Calculated properties

B2PSb(11-20) surface in P3m1, No. 156, 3.5 Å thin film by HSE03 => CBM depth below vacuum 4.22 eV